Relaxed structures from a DFT study of an extra S atom in amorphous Ti37Al27C36

They can include metastable forms, forms that only their symmetry keeps from distorting, and reference structures, such as a clean host or a free molecule. Many lattices were held, and may come from another functional. Learned potentials proposed many of the starting structures, and made any amorphous part.

A cell of the glass with one added S atom (30 Al, 40 C, 1 S and 40 Ti atoms), relaxed in r2SCAN:
111
Lattice="11.2547 -0.2421 0.0529 -0.2423 11.3193 0.2202 0.0517 0.2274 10.7646" pbc="T T T"
Ti 7.413 -0.023 0.169
C 9.245 1.588 0.569
C 7.924 5.807 0.597
C 9.357 6.07 0.557
Al 3.944 6.457 0.81
Ti 9.868 10.768 0.769
Al 3.217 1.702 0.87
Ti 8.68 3.843 0.888
Ti 11.179 2.299 1.027
Al 11.049 5.08 1
Ti 5.778 8.601 1.094
C 8.702 9.037 1.096
Ti 6.076 2.138 1.201
Al 1.403 10.89 1.399
Al 3.038 8.794 1.546
Al 2.144 4.185 1.807
C 5.792 10.532 1.769
C 0.145 0.669 1.964
Ti 6.304 5.454 2.057
Al 1.512 6.875 2.087
Ti 8.498 7.171 2.124
C 6.605 0.342 2.258
C 9.557 9.106 2.256
C 7.335 3.439 2.384
C 10.233 3.821 2.474
Ti 8.719 1.406 2.672
C 6.635 7.659 2.767
Ti 4.015 10.891 2.825
Ti 7.467 9.802 2.937
C 6.085 3.279 3.009
C 10.877 1.232 3.058
Ti 4.13 3.018 3.196
Ti 1.759 1.342 3.422
Al 10.768 7.896 3.424
Al 3.712 5.648 3.522
Al 4.81 7.994 3.524
Al -0.082 5.431 3.623
Ti 8.67 4.481 3.786
Ti 10.218 10.495 3.775
C 3.921 1.12 3.945
C 9.459 6.47 3.864
Al 1.635 9.811 4.061
Ti 6.14 1.063 4.215
C 3.118 0.056 4.532
Ti 10.811 2.458 4.706
Ti 7.113 6.911 4.695
C 8.29 10.783 4.652
S 8.158 2.308 4.831
Al 1.993 4.118 4.952
C 3.959 4.232 5.045
Ti 6.026 4.205 4.964
Al 1.619 7.244 5.233
C 1.522 2.22 5.299
C 5.383 8.239 5.392
C 8.801 9.655 5.409
C 7.78 5.159 5.716
Ti 3.893 9.743 5.655
Ti 3.595 1.955 5.828
Ti 6.627 9.879 5.767
Al 9.435 6.432 5.862
Al 10.802 9.046 5.945
Ti 4.316 6.576 6.024
Ti 1.463 0.212 6.18
C 5.722 0.258 6.176
Al -0.042 5.022 6.287
Ti 9.005 0.447 6.392
C 6.273 7.785 6.444
Al 6.208 2.179 6.685
C 10.46 1.82 6.808
Ti 8.738 3.615 6.91
Al 4.408 4.165 7.22
C 5.088 10.462 7.237
Ti 1.08 2.792 7.313
Ti 8.427 8.549 7.285
Ti 6.762 5.877 7.414
C 11.042 0.711 7.528
Al 2.464 8.303 7.484
Al 2.041 5.537 7.556
C 2.735 1.235 7.658
C 7.837 1.827 7.741
Ti -0.102 7.421 7.793
Al 3.268 10.736 8.102
C 8.408 10.419 8.256
Ti 5.542 8.579 8.353
Ti 6.483 11.345 8.546
C 7.865 4.638 8.571
Ti 10.516 10.205 8.728
C 7.289 7.483 8.765
Al 4.1 2.087 8.899
Al 4.088 6.316 8.868
Ti 9.654 1.799 9.079
C 8.994 4.059 9.144
Al 10.962 4.397 9.086
C 9.869 8.201 9.055
Ti 6.93 2.837 9.253
Ti 8.943 6.32 9.307
Ti 1.513 0.999 9.362
C 0.467 2.813 9.502
C 8.705 11.061 9.55
C 5.674 1.273 9.872
Al 2.131 3.867 9.9
Ti 8.03 9.104 9.926
Al 1.923 9.428 9.911
Al 1.626 6.702 9.971
C 6.065 9.839 10.026
Al 6.374 6.415 10.188
C 0.345 10.483 10.538
Ti 4.398 10.985 10.732
C 8.058 2.22 10.81
Al 4.609 4.267 10.804
Ti 10.638 8.175 10.97

A cell of the glass after its guest was taken out (30 Al, 40 C and 40 Ti atoms), relaxed in r2SCAN:
110
Lattice="11.2547 -0.2421 0.0529 -0.2423 11.3193 0.2202 0.0517 0.2274 10.7646" pbc="T T T"
Ti 7.354 -0.024 0.128
Ti 10.55 7.963 0.209
C 9.21 1.597 0.598
C 9.343 6.034 0.562
C 7.923 5.742 0.663
Al 3.937 6.452 0.788
Ti 9.816 10.784 0.782
Al 3.196 1.684 0.867
Ti 8.729 3.793 0.928
Ti 11.2 2.313 0.997
Al 11.038 5.054 1.019
Ti 5.779 8.549 1.073
C 8.685 9.022 1.083
Ti 6.074 2.13 1.167
Al 1.363 10.89 1.42
Al 3.048 8.801 1.532
C 5.757 10.439 1.721
Al 2.14 4.215 1.795
C 0.053 0.707 1.984
Ti 6.302 5.377 2.039
Al 1.475 6.911 2.049
C 6.44 0.3 2.147
Ti 8.489 7.165 2.131
C 9.53 9.113 2.25
C 10.213 3.757 2.553
Ti 8.909 1.517 2.799
C 7.364 3.217 2.809
C 6.619 7.619 2.757
Ti 7.458 9.852 2.937
Ti 4.054 10.884 2.867
C 5.976 3.16 3.002
C 10.989 1.305 3.122
Ti 4.066 2.982 3.208
Ti 1.8 1.31 3.452
Al 3.714 5.617 3.506
Al 10.729 7.914 3.451
Al 4.806 7.979 3.511
Al -0.045 5.465 3.634
Ti 10.204 10.527 3.748
Ti 8.755 4.437 3.905
C 9.429 6.473 3.887
C 3.988 1.066 4.011
Ti 6.278 1.12 4.079
Al 1.607 9.817 4.059
C 8.201 11.125 4.534
Ti 10.928 2.531 4.728
Ti 7.116 6.888 4.674
Ti 6.067 4.194 4.845
C 2.891 11.337 4.792
Al 2.046 4.177 5.047
C 4.009 4.196 5.057
C 1.588 2.25 5.313
Al 1.636 7.332 5.316
C 8.657 9.918 5.28
C 5.342 8.181 5.386
Ti 6.529 9.892 5.627
C 7.791 5.04 5.704
Ti 3.812 9.645 5.676
Ti 3.626 1.938 5.861
Al 9.392 6.44 5.901
Al 10.709 9.134 5.928
Ti 4.326 6.52 6.014
Ti 1.435 0.239 6.194
C 5.816 0.293 6.163
Al -0.033 5.077 6.309
Ti 9.028 0.422 6.428
C 6.29 7.785 6.406
Al 6.35 2.19 6.548
C 10.445 1.883 6.765
Ti 8.821 3.586 6.913
C 5.062 10.473 7.144
Al 4.504 4.128 7.198
Ti 8.346 8.577 7.245
Ti 1.075 2.799 7.333
Ti 6.786 5.854 7.403
C 10.987 0.749 7.494
Al 2.053 5.515 7.592
Al 2.57 8.196 7.638
C 2.728 1.237 7.666
C 7.879 1.828 7.686
Ti -0.088 7.485 7.795
Al 3.261 10.726 8.089
C 8.385 10.415 8.249
Ti 6.695 0.037 8.269
Ti 5.522 8.582 8.31
C 7.891 4.635 8.554
Ti 10.497 10.231 8.72
C 7.29 7.477 8.764
Al 4.099 2.087 8.896
Al 4.14 6.243 8.865
C 9.856 8.225 9.05
Ti 9.654 1.819 9.11
C 9.013 4.058 9.135
Al 10.976 4.401 9.124
Ti 6.924 2.845 9.218
Ti 8.964 6.324 9.287
Ti 1.535 0.993 9.388
C 0.483 2.802 9.507
C 8.679 11.081 9.526
C 5.679 1.258 9.838
Al 2.149 3.873 9.895
Ti 8.008 9.105 9.903
Al 1.885 9.469 9.931
Al 1.63 6.708 9.989
C 6.04 9.824 9.985
Al 6.401 6.383 10.187
C 0.3 10.507 10.56
Ti 4.37 10.955 10.694
C 8.03 2.23 10.811
Al 4.621 4.257 10.811

A cell of the glass after its guest was taken out (30 Al, 40 C and 40 Ti atoms), relaxed in r2SCAN:
110
Lattice="11.2547 -0.2421 0.0529 -0.2423 11.3193 0.2202 0.0517 0.2274 10.7646" pbc="T T T"
Ti 7.376 -0.048 0.148
Ti 10.562 7.932 0.225
C 9.223 1.561 0.614
C 9.335 6.031 0.589
C 7.918 5.736 0.691
Al 3.932 6.437 0.785
Ti 9.864 10.761 0.783
Al 3.211 1.707 0.853
Ti 8.725 3.771 0.919
Ti 11.199 2.31 1.025
Al 11.039 5.034 1.002
Ti 5.772 8.549 1.091
C 8.7 9.027 1.107
Ti 6.068 2.118 1.16
Al 1.416 10.874 1.391
Al 3.05 8.779 1.542
C 5.773 10.438 1.741
Al 2.14 4.225 1.788
C 0.133 0.671 1.968
Ti 6.298 5.359 2.035
Al 1.464 6.899 2.045
Ti 8.484 7.169 2.148
C 6.462 0.302 2.162
C 9.547 9.108 2.273
C 10.189 3.72 2.56
Ti 8.88 1.511 2.805
C 7.351 3.206 2.817
C 6.611 7.625 2.783
Ti 4.048 10.87 2.861
C 5.963 3.16 2.992
Ti 7.465 9.845 2.966
C 10.991 1.273 3.081
Ti 4.055 3.007 3.203
Ti 1.819 1.311 3.407
Al 3.736 5.642 3.504
Al 10.733 7.9 3.473
Al 4.807 8.017 3.546
Al -0.063 5.435 3.615
Ti 10.219 10.535 3.773
Ti 8.746 4.416 3.904
C 9.421 6.451 3.887
C 3.99 1.09 3.971
Ti 6.248 1.131 4.086
Al 1.614 9.823 4.142
C 3.135 0.054 4.545
C 8.222 11.128 4.558
Ti 10.951 2.485 4.714
Ti 7.101 6.871 4.681
Ti 6.064 4.188 4.848
Al 2.063 4.208 5.054
C 4.02 4.219 5.052
Al 1.614 7.144 5.218
C 1.632 2.284 5.272
C 8.665 9.907 5.28
C 5.313 8.208 5.451
C 7.784 5.028 5.72
Ti 3.873 9.741 5.67
Ti 6.552 9.906 5.657
Ti 3.656 1.943 5.848
Al 9.379 6.412 5.897
Al 10.688 9.12 5.943
Ti 4.308 6.529 6.025
Ti 1.406 0.326 6.163
C 5.788 0.303 6.171
Al -0.047 5.038 6.298
Ti 9.098 0.398 6.436
C 6.317 7.797 6.408
Al 6.369 2.187 6.566
C 10.602 1.75 6.693
Ti 8.81 3.613 6.914
Al 1.866 8.877 7.142
Al 4.459 4.148 7.216
C 5.082 10.488 7.192
Ti 1.131 2.829 7.343
Ti 8.355 8.555 7.271
Ti 6.785 5.847 7.412
C 11.049 0.72 7.591
Al 2.032 5.638 7.563
C 2.747 1.273 7.657
C 7.933 1.816 7.674
Ti 11.088 7.17 7.854
Al 3.291 10.788 8.109
Ti 6.735 0.032 8.282
Ti 5.559 8.585 8.319
C 8.42 10.392 8.266
C 7.877 4.617 8.567
Ti 10.546 10.168 8.73
Al 4.101 6.321 8.85
C 7.28 7.46 8.786
Al 4.115 2.091 8.913
Al 10.963 4.386 9.092
C 9.838 8.189 9.073
Ti 9.656 1.807 9.159
Ti 6.95 2.819 9.227
C 8.993 4.034 9.168
Ti 1.502 1.001 9.349
Ti 8.945 6.295 9.319
C 0.476 2.806 9.521
C 8.708 11.057 9.539
C 5.697 1.234 9.84
Al 2.131 3.886 9.902
Ti 8.024 9.095 9.927
Al 1.909 9.401 9.885
Al 1.598 6.682 9.986
C 6.056 9.816 9.999
Al 6.383 6.375 10.2
C 0.341 10.462 10.553
Ti 4.374 10.949 10.713
C 8.035 2.197 10.838
Al 4.64 4.26 10.75

A cell of the glass with one added S atom (30 Al, 40 C, 1 S and 40 Ti atoms), relaxed in r2SCAN:
111
Lattice="11.3664 -0.0949 0.0507 -0.0929 10.8277 -0.1301 0.0489 -0.1298 11.0507" pbc="T T T"
Al 2.801 7.629 -0.079
Al 2.316 10.532 -0.066
Al 9.733 6.835 0.019
Al 8.175 9.04 0.008
C 10.24 1.844 0.139
Al 6.603 0.929 0.238
Al 9.452 3.79 0.227
Al 2.234 2.446 0.508
Ti 6.92 3.873 0.964
Al 4.765 9.073 0.994
C 5.57 2.363 1.268
Al 8.796 1.306 1.542
Ti 0.707 6.735 1.575
Ti 6.905 7.072 1.566
Ti 4.407 0.734 1.814
C 5.562 5.336 1.76
C 0.042 8.709 1.804
Ti 11.03 10.614 1.839
Ti 11.132 2.715 1.995
Ti 4.325 3.639 2.184
Al 9.674 5.448 2.169
Ti 2.277 9.229 2.17
Ti 6.951 10.065 2.323
Al 2.016 4.481 2.53
Ti 3.977 6.746 2.478
Ti 9.494 8.231 2.646
C 5.743 8.374 2.589
C 9.122 10.368 2.614
C 0.116 4.817 2.686
Al 2.123 1.531 2.755
Al 6.395 2.263 3.191
C 1.968 7.338 3.247
C 0.266 1.35 3.377
Al 8.69 3.333 3.351
C 3.076 -0.042 3.503
C 5.757 0.463 3.469
S 8.17 6.374 3.627
C 10.483 4.217 3.717
Ti 6.097 5.14 3.757
Al 0.469 8.595 3.787
C 8.467 9.832 3.848
Ti 4.608 9.637 4.004
C 5.03 3.43 4.246
Ti 9.769 0.846 4.421
Ti 0.632 6.022 4.368
C 4.708 6.589 4.422
Ti 6.931 8.135 4.478
Ti 0.722 3.032 4.593
Ti 4.149 1.482 4.682
C 8.106 2.151 4.809
Ti 1.281 0.131 4.873
Ti 3.318 4.537 4.975
C 10.668 7.484 4.967
Ti 6.937 0.14 5.214
C 10.644 4.419 5.232
Ti 2.847 7.698 5.152
C 4.916 7.836 5.212
Ti 9.526 9.071 5.644
C 2.159 1.694 5.818
Ti 6.579 3.316 5.796
C 1.936 6.025 5.932
Ti 9.623 6.053 6.045
C 4.954 -0.019 6.055
C 10.792 0.018 6.16
C 8.095 1.575 6.156
C 2.112 3.08 6.214
C 6.99 5.308 6.284
C 7.397 9.012 6.314
Ti 9.447 3.166 6.442
Ti 5.128 6.102 6.401
C 1.912 9.139 6.484
Al 0.536 7.604 6.639
C 3.1 5.797 6.685
Ti 5.369 8.99 6.866
C 8.09 4.72 6.975
Ti 3.165 0.094 7.061
Ti 0.68 4.679 7.059
Ti 0.414 1.784 7.156
Al 9.172 0.386 7.311
Al 5.607 1.469 7.388
Ti 7.535 7.111 7.378
C 8.316 9.255 7.434
Al 0.337 10.019 7.463
C 10.798 6.319 7.826
Ti 3.28 3.45 7.941
C 10.602 3.214 8.145
C 5.654 6.944 8.228
Al 2.594 8.753 8.531
C 4.005 1.467 8.579
Ti 6.414 4.509 8.605
Ti 3.628 6.184 8.718
Ti 9.782 8.145 8.65
Ti 9.434 4.923 8.758
C 1.829 4.757 8.913
Al 7.385 10.231 8.958
Al 2.112 1.246 9.184
Al 9.335 1.99 9.288
Al 4.557 10.633 9.403
C 4.43 4.44 9.508
Ti 0.668 6.33 9.493
Al 5.372 8.175 9.713
Ti 0.469 3.45 9.758
C 8.048 3.515 9.894
C 6.838 2.852 9.965
Al 7.5 6.535 9.953
Al 11.139 0.189 10.094
Ti 4.879 2.564 10.253
C 10.807 4.999 10.639
Al 2.732 4.715 10.809
Al 0.31 8.714 10.836
Al 5.17 5.688 10.946

A cell of the glass after its guest was taken out (30 Al, 40 C and 40 Ti atoms), relaxed in r2SCAN:
110
Lattice="11.3664 -0.0949 0.0507 -0.0929 10.8277 -0.1301 0.0489 -0.1298 11.0507" pbc="T T T"
Al 2.756 7.608 -0.077
Al 2.292 10.494 -0.089
Al 8.552 9.119 0.145
Al 6.652 0.985 0.175
C 10.277 1.872 0.182
Al 9.664 6.735 0.157
Al 9.451 3.911 0.31
Al 2.194 2.429 0.504
Ti 6.927 3.865 0.992
Al 4.828 8.923 1.026
C 5.543 2.337 1.24
Ti 7.006 7.005 1.547
Al 8.805 1.354 1.57
Ti 0.719 6.709 1.605
C 5.549 5.299 1.722
Ti 4.425 0.676 1.751
C 0.109 8.731 1.845
Ti 11.082 10.672 1.797
Ti 11.053 2.782 2.068
Ti 4.303 3.611 2.175
Ti 2.336 9.201 2.2
Ti 7.01 10.018 2.308
Al 1.928 4.428 2.542
Ti 3.974 6.651 2.458
Al 9.13 5.621 2.592
C 5.903 8.304 2.609
C 9.153 10.401 2.566
C -0.013 4.913 2.685
Ti 9.583 8.303 2.72
Al 2.152 1.532 2.77
Al 6.364 2.213 3.126
C 1.977 7.279 3.248
C 5.796 0.404 3.435
C 0.286 1.352 3.384
C 3.001 10.758 3.398
Al 8.652 3.256 3.538
Ti 6.209 5.102 3.696
C 10.393 4.323 3.757
Al 0.537 8.587 3.836
C 8.535 9.863 3.828
Ti 4.668 9.555 3.947
C 5.06 3.414 4.188
Ti 9.826 0.832 4.407
Ti 0.649 6.008 4.388
C 4.729 6.528 4.386
Ti 6.99 7.75 4.525
Ti 4.19 1.435 4.648
Ti 0.709 3.026 4.625
C 10.577 7.461 4.843
Ti 1.31 0.139 4.885
Ti 3.344 4.517 4.928
C 8.106 2.037 5.055
Ti 2.867 7.665 5.139
Ti 6.99 0.07 5.184
C 4.956 7.76 5.175
C 10.637 4.383 5.277
Ti 6.607 3.445 5.723
C 7.312 5.664 5.651
Ti 9.512 9.098 5.651
C 2.18 1.704 5.843
C 1.974 5.992 5.947
Ti 9.564 6.015 5.938
C 4.993 -0.061 6.034
C 10.706 0.094 6.21
C 2.081 3.09 6.225
C 7.405 9.006 6.236
Ti 5.235 6.001 6.351
C 7.764 1.634 6.474
Ti 9.336 3.189 6.532
C 1.893 9.151 6.469
C 3.178 5.752 6.639
Al 0.493 7.614 6.59
Ti 5.399 8.933 6.793
C 7.858 4.915 6.882
Ti 3.19 0.08 7.043
Ti 0.604 4.687 7.059
Al 5.633 1.504 7.245
Ti 0.402 1.8 7.186
Ti 7.581 7.127 7.321
Al 9.062 0.38 7.427
C 8.281 9.229 7.426
Al 0.304 10.029 7.446
C 10.761 6.343 7.799
Ti 3.321 3.491 7.894
C 10.588 3.24 8.159
C 5.704 6.892 8.179
C 4.076 1.489 8.544
Al 2.537 8.753 8.523
Ti 3.623 6.192 8.642
Ti 9.799 8.136 8.639
Ti 6.418 4.59 8.734
Ti 9.396 4.973 8.735
C 1.823 4.773 8.882
Al 7.363 9.844 9.118
Al 2.158 1.269 9.165
Al 9.374 2.048 9.344
C 4.454 4.48 9.536
Ti 0.646 6.348 9.476
Al 4.663 -0.129 9.594
Al 5.13 8.196 9.576
Ti 0.453 3.482 9.77
C 8.069 3.554 9.889
Al 7.475 6.82 9.912
C 6.851 2.888 9.983
Al 11.141 0.203 10.09
Ti 4.882 2.586 10.237
C 10.791 5.034 10.609
Al 2.746 4.695 10.766
Al 0.237 8.681 10.864
Al 5.165 5.793 10.95

A cell of the glass after its guest was taken out (30 Al, 40 C and 40 Ti atoms), relaxed in r2SCAN:
110
Lattice="11.3664 -0.0949 0.0507 -0.0929 10.8277 -0.1301 0.0489 -0.1298 11.0507" pbc="T T T"
Al 2.273 10.458 -0.073
Al 2.722 7.579 -0.029
Al 8.419 9.045 0.027
C 10.293 1.835 0.15
Al 6.617 0.981 0.179
Al 9.41 3.873 0.335
Al 9.621 6.658 0.275
Al 2.205 2.396 0.515
Ti 6.882 3.829 0.979
Al 4.781 8.899 1.062
C 5.518 2.322 1.25
Al 8.797 1.414 1.502
Ti 6.981 7.01 1.549
C 5.525 5.287 1.731
Ti 0.692 6.754 1.676
Ti 4.401 0.659 1.758
Ti 11.164 -0.035 1.862
C 0.141 8.859 1.886
Ti 11.124 2.833 2.027
Ti 4.286 3.573 2.205
Ti 2.28 9.172 2.268
Ti 6.979 10.032 2.29
Ti 3.935 6.613 2.477
C 9.132 10.574 2.508
Al 1.954 4.487 2.575
C 5.899 8.307 2.623
Ti 9.543 8.481 2.551
C 0.018 4.944 2.703
Al 2.174 1.561 2.811
Al 9.049 5.966 3.08
Al 6.396 2.212 3.16
Al 8.668 3.386 3.336
C 1.908 7.311 3.321
C 5.779 0.403 3.429
C 0.293 1.38 3.366
C 2.984 10.737 3.415
C 10.418 4.351 3.737
Ti 6.197 5.107 3.693
C 8.546 10.005 3.754
Al 0.367 8.498 3.928
Ti 4.67 9.544 3.96
C 5.075 3.398 4.218
C 10.024 7.311 4.326
Ti 9.812 0.92 4.432
C 4.71 6.523 4.397
Ti 0.708 5.96 4.466
Ti 7.041 7.725 4.518
Ti 0.727 3.044 4.609
Ti 4.197 1.424 4.651
C 8.094 2.169 4.848
Ti 1.254 0.124 4.861
Ti 3.369 4.501 4.941
Ti 6.991 0.091 5.172
Ti 2.864 7.676 5.164
C 4.966 7.751 5.178
C 10.66 4.405 5.273
Ti 9.525 9.07 5.531
C 7.355 5.659 5.614
Ti 6.622 3.425 5.737
C 2.186 1.683 5.827
C 5.003 -0.06 6.044
C 2.036 5.964 6.034
Ti 9.63 6.07 5.999
C 10.776 0.047 6.162
C 8.009 1.602 6.22
C 2.078 3.064 6.23
C 7.446 8.999 6.18
Ti 5.286 6.005 6.354
Ti 9.374 3.214 6.474
C 3.265 5.672 6.673
C 2.024 9.114 6.656
C 7.881 4.913 6.849
Ti 5.432 8.933 6.791
Al 0.761 7.521 6.869
Ti 3.203 0.071 7.058
Ti 0.608 4.658 7.092
Ti 0.42 1.773 7.159
Al 9.143 0.373 7.324
Al 5.607 1.509 7.293
Ti 7.593 7.136 7.325
C 8.319 9.223 7.367
Al 0.322 9.983 7.41
C 10.795 6.31 7.845
Ti 3.284 3.495 7.918
C 10.574 3.197 8.151
C 5.713 6.903 8.183
C 4.045 1.475 8.56
Ti 9.808 8.121 8.59
Ti 6.411 4.54 8.712
Ti 9.4 4.952 8.737
Ti 3.628 6.201 8.656
Al 2.594 8.79 8.668
C 1.808 4.739 8.911
Al 7.428 10.04 9.007
Al 2.146 1.26 9.18
Al 9.342 2.009 9.326
C 4.453 4.474 9.532
Ti 0.63 6.306 9.531
Al 4.651 -0.145 9.61
Al 5.241 8.192 9.623
Ti 0.424 3.428 9.791
C 8.051 3.515 9.883
Al 7.505 6.7 9.911
Al 11.141 0.158 10.039
C 6.826 2.861 9.976
Ti 4.851 2.57 10.24
C 10.755 4.981 10.644
Al 2.741 4.665 10.776
Al 0.139 8.655 10.898
Al 5.153 5.776 10.953

A cell of the glass with one added S atom (30 Al, 40 C, 1 S and 40 Ti atoms), relaxed in r2SCAN:
111
Lattice="11.3664 -0.0949 0.0507 -0.0929 10.8277 -0.1301 0.0489 -0.1298 11.0507" pbc="T T T"
Al 0.126 8.803 -0.057
Al 2.715 7.562 -0.028
Al 2.404 10.386 0.005
C 10.285 1.89 0.146
Al 6.462 0.832 0.227
Al 8.681 9.208 0.221
Al 9.327 3.935 0.356
Al 9.614 6.707 0.354
Al 2.166 2.338 0.643
Ti 6.803 3.781 0.948
Al 4.76 8.983 1.052
C 5.439 2.262 1.26
Al 8.75 1.398 1.388
Ti 7.002 6.987 1.602
C 5.546 5.275 1.732
Ti 0.671 6.738 1.707
Ti 11.175 0.024 1.766
Ti 4.302 0.668 1.992
Ti 11.087 2.892 1.994
C 0.252 8.961 2.053
Ti 4.287 3.571 2.235
Ti 2.293 9.089 2.319
Ti 6.938 10.018 2.329
C 9.07 10.479 2.347
Ti 3.985 6.615 2.456
Al 1.947 4.537 2.629
C 5.863 8.304 2.593
Ti 9.662 8.48 2.642
C -0.006 5.006 2.721
Al 2.237 1.853 3.137
Al 8.635 3.461 3.13
C 0.255 1.466 3.198
Al 6.452 2.198 3.175
Al 9.023 6.035 3.253
C 1.946 7.124 3.252
C 5.796 0.402 3.514
C 2.986 -0.064 3.685
C 10.362 4.394 3.704
Ti 6.214 5.113 3.696
C 8.527 9.957 3.71
Ti 9.587 1.03 4.096
Ti 4.621 9.555 4.059
C 5.129 3.428 4.236
Al 0.517 8.51 4.162
C 4.796 6.59 4.348
C 10.139 7.326 4.447
Ti 0.651 5.965 4.513
Ti 6.99 7.771 4.529
C 2.458 9.712 4.499
Ti 4.372 1.526 4.727
C 8.046 2.253 4.684
Ti 0.442 3.021 4.708
Ti 0.932 0.286 4.817
Ti 3.185 4.176 5.011
Ti 2.934 7.566 5.015
C 5 7.739 5.217
Ti 7.003 0.153 5.255
C 10.547 4.448 5.279
Ti 9.465 9.142 5.534
C 7.362 5.634 5.608
C 2.318 1.931 5.683
Ti 6.659 3.387 5.746
C 10.678 1.533 5.774
C 5.023 -0.089 6.088
C 2.045 5.918 6.056
Ti 9.589 6.098 6.083
C 10.501 0.163 6.185
Ti 5.27 5.912 6.302
C 7.422 9.03 6.263
C 1.804 3.102 6.353
Ti 9.386 3.133 6.409
C 3.285 5.528 6.599
Ti 3.097 0.045 6.81
Ti 5.374 8.873 6.838
C 7.825 4.913 6.876
Al 0.804 7.466 6.914
Al 5.356 1.565 7.239
Ti 0.569 4.675 7.167
Ti 0.45 1.818 7.349
Al 0.429 9.961 7.35
S 7.635 1.521 7.401
Ti 7.517 7.088 7.372
C 8.306 9.077 7.441
Al 9.393 -0.045 7.889
C 10.769 6.33 7.878
Ti 3.195 3.443 7.956
C 5.561 6.854 8.095
C 10.52 3.22 8.191
C 3.948 1.436 8.555
Ti 3.523 6.163 8.58
Ti 9.827 8.098 8.607
Al 2.535 8.836 8.653
Ti 6.325 4.634 8.753
Ti 9.359 4.961 8.752
C 1.749 4.73 8.965
Al 7.301 9.548 9.214
Al 2.14 1.102 9.256
Al 9.305 2.081 9.346
Al 4.578 10.623 9.343
C 4.369 4.464 9.539
Ti 0.588 6.312 9.59
Al 5.118 8.077 9.61
Ti 0.372 3.435 9.874
C 7.982 3.554 9.922
Al 10.965 0.114 10.022
C 6.741 2.94 9.975
Al 7.531 6.8 9.994
Ti 4.798 2.539 10.246
C 10.696 5.008 10.672
Al 2.707 4.615 10.81
Al 5.112 5.747 10.97
